Calculated properties

* orthorhombic Zn2Pt2La3Ge4 (Immm): DFT-r2SCAN worst-axis resistivity scaling figure of merit ρ_0 × λ 50.7 ×10⁻¹⁶ Ω m²
* orthorhombic AuAsTe (Ima2): r2SCAN+rVV10 worst-axis resistivity scaling figure of merit ρ_0 × λ 57.4 ×10⁻¹⁶ Ω m²
* hexagonal GaCr4C2S (P-6m2): DFT-r2SCAN worst-axis resistivity scaling figure of merit ρ_0 × λ 474 ×10⁻¹⁶ Ω m²
* rhombohedral Al8ZrLa3 (R3m): DFT-r2SCAN worst-axis resistivity scaling figure of merit ρ_0 × λ 39.4 ×10⁻¹⁶ Ω m²
* monoclinic Ga3Mg9Sr (C2/m): DFT-r2SCAN worst-axis resistivity scaling figure of merit ρ_0 × λ 20.2 ×10⁻¹⁶ Ω m²
* orthorhombic Au2Y3La (Pmc2_1): DFT-r2SCAN worst-axis resistivity scaling figure of merit ρ_0 × λ 44.9 ×10⁻¹⁶ Ω m²
* orthorhombic Ir4Ce5 (Pnma): DFT-r2SCAN worst-axis resistivity scaling figure of merit ρ_0 × λ 37.8 ×10⁻¹⁶ Ω m², current spin polarization -33 %
* orthorhombic Pd2Y2Si3 (Cmcm): DFT-r2SCAN worst-axis resistivity scaling figure of merit ρ_0 × λ 38.9 ×10⁻¹⁶ Ω m²
* Y4Rh2In5 (P2/m): DFT-r2SCAN worst-axis resistivity scaling figure of merit ρ_0 × λ 26.2 ×10⁻¹⁶ Ω m²
* hexagonal Ru6ScAs4 (P-6m2): DFT-r2SCAN worst-axis resistivity scaling figure of merit ρ_0 × λ 43.8 ×10⁻¹⁶ Ω m²
* rhombohedral Al2Au4ScLa (R-3m): DFT-r2SCAN worst-axis resistivity scaling figure of merit ρ_0 × λ 20.5 ×10⁻¹⁶ Ω m²
* Sr8PN2 (C2/m): r2SCAN+rVV10 worst-axis resistivity scaling figure of merit ρ_0 × λ 202 ×10⁻¹⁶ Ω m², current spin polarization 50 %